Computed values

compound & symmetry & system & functional & remark & electron affinity (EA) [eV] & experiment \\
\hline
WS2 & - & sheet & hybrid DFT (HSE06) & - & 3.76 & - \\
Br1 Cl2 Na3(110) slab & I4/mmm & 5.7 Å film & DFT (r2SCAN) & - & 1.36 & - \\
C1 Si3(11-20) slab & P3m1 & 6.8 Å film & RPBE & - & 4.42 & - \\
Hf1 S3 & P21/m & 2D slab, 2 layers & PBE+D3(BJ) & - & 4.86 & - \\
Cu2 O4 S1 & Fddd & 2D slab, 3 layers & PBEsol+D3(BJ) & - & 3.62 & - \\
HfGeO4 & Cmmm & (100) surface, 12.9 Å film & DFT (PBE) & - & 6.45 & - \\
ordered GaP0.5Sb0.5(11-20) slab & R3m & 6.2 Å film & PBE+D4 & - & 4.73 & - \\
Cu1 In1 Te2(010) slab & C2/m & 4.1 Å film & DFT (PBE) & - & 3.73 & - \\
chalcopyrite MgSiAs2 & I-42d & (110) surface, 8.4 Å film & DFT (r2SCAN) & - & 4.27 & - \\
Ga5P2As3 & R3m & (11-20) surface, 8.0 Å film & PBE+D3 & - & 3.80 & - \\
ordered Sn0.75Ge0.25Se2 & P-3m1 & 2D slab, 1 layer & DFT (LDA) & - & 5.80 & - \\
hexagonal diamond Si(10-10) slab & P63/mmc & 6.7 Å film, hydrogen-capped & DFT (PBEsol) & - & 3.69 & - \\
Al1 Ga2 N3(11-20) slab & P3m1 & 4.7 Å film & PBE0@PBE & - & 3.42 & - \\
Mo1 S1 Se1 & P-3m1 & 2D slab, 3 layers & vdW-DF-cx & doubtful & 4.56 & - \\
Hf1 O7 Si1 Y2(010) slab & Cm & 4.6 Å film & HSE06@PBE & - & 1.34 & - \\
Cd1 Cl2 & R-3m & 2D slab, 1 layer & DFT (LDA) & - & 3.71 & - \\
GeSi2 & Imma & (010) surface, 11.7 Å film, hydrogen-capped & DFT (PBE) & - & 3.52 & - \\
Cu3 In1 O2(100) slab & P2 & 4.5 Å film & DFT (LDA) & - & 5.09 & - \\
CuPt-ordered Ga2PAs & R3m & (11-20) surface, 5.9 Å film & HSE06@PBE & - & 4.69 & - \\
ordered Bi2S1.5Se1.5 & Pm & 2D slab, 1 layer & rVV10 & - & 4.49 & - \\
Ag1 As1 Ba1(11-20) slab & P63/mmc & 9.1 Å film & DFT (r2SCAN) & - & 2.73 & - \\
Pt1 S2 & - & 2D slab, under +2% of biaxial strain in its plane & hybrid DFT (HSE06) & - & 4.36 & - \\
InGaSeTe & - & neutral Se vacancy in a sheet, 36-atom cell & HSE06@PBE & doubtful & 4.29 & - \\
Hf1 S4 Sn1 & C2/m & 2D slab, 1 layer & DFT (LDA) & - & 6.51 & - \\
cubic K2PtBr6(111) slab & Fm-3m & 18.3 Å film & SCAN & - & 4.95 & - \\
GeSb2Se2Te2 & R3m & sheet, 1 layer & DFT (LDA) & doubtful & 5.28 & - \\
rock-salt BaO(001) slab & - & 8.4 Å film & DFT (PBEsol) & - & 1.07 & BaO (Fm-3m): electron affinity 1 eV \\
NaBiF4 & R-3m & (11-20) surface, 8.0 Å film & rSCAN & - & 1.91 & - \\
Br1 I2 Na3(11-20) slab & P-6m2 & 6.5 Å film & r2SCAN+D4 & - & 1.94 & - \\
Mo2 S4 Se2 W1 & - & 2D slab & DFT (PBEsol) & - & 3.92 & - \\
Al1 In2 N3 & - & thin (100)-oriented layer, about 10 Å thick (on the ordered crystal's own axes), with Sc for the outermost In & WC & - & 1.48 & - \\
ordered PbS0.8Te0.2(11-20) slab & R-3m & 8.6 Å film & optB86b-vdW & - & 3.60 & - \\